We ran DD-PBE0 on HSE06 geometries on the O(i)–C(N) pair in beta-Si3N4 (charge 0, spin 1/2, on the N site with 3 Si at a mean 1.74 Å, about Cs symmetry, nucleus: Si with 3 N at 1.71 to 1.74 Å and 1 C at 1.85 Å, 2.4 Å from the atom with the most spin) (remark: the isotropic part lacks core polarization) and found that its Fermi-contact hyperfine coupling a for silicon-29 is 5.69 MHz and its ²⁹Si anisotropic hyperfine parameter b (with A∥ = a + 2b) is 0.72 MHz.

When Fe(i) in diamond cubic Si (space group Fd-3m) (charge 0, spin 1, about Td symmetry, nucleus: Si with 4 Si at 2.34 to 2.38 Å and 1 Fe at 2.40 Å, 2.4 Å from the atom with the most spin, mean of 4 alike) is calculated with r2SCAN on HSE06 geometries (remark: the isotropic part lacks core polarization), the Fermi-contact hyperfine coupling a for silicon-29 is -3.41 MHz and the ²⁹Si anisotropic hyperfine parameter b (with A∥ = a + 2b) is 2.39 MHz.

We ran hybrid DFT (HSE06) on As on Si's site next to F on O's site in alpha-quartz SiO2 (space group P3221) (charge +1, spin 1/2, about C1 symmetry, nucleus: Si with 4 O at 1.59 to 1.67 Å, 3.02 Å from the atom with the most spin) (remark: this charge is never the stable one; the isotropic part lacks core polarization) and found that its Fermi-contact hyperfine coupling a for silicon-29 is 5.32 MHz and its ²⁹Si anisotropic hyperfine parameter b (with A∥ = a + 2b) is 0.31 MHz.

When the B(C)–B(C) pair in 4H-SiC (space group P6_3mc) (4H polytype, charge +1, spin 1/2, on the quasi-cubic site of C and the quasi-cubic site of C, about C1 symmetry, nucleus: Si with 2 C at 1.83 to 1.84 Å and 2 B at 1.97 to 1.98 Å, 1.98 Å from the atom with the most spin) is calculated with PBEsol on HSE06 geometries (remark: probably depends on the cell's size; the isotropic part lacks core polarization), the Fermi-contact hyperfine coupling a for silicon-29 is 3.86 MHz and the ²⁹Si anisotropic hyperfine parameter b (with A∥ = a + 2b) is 1.02 MHz.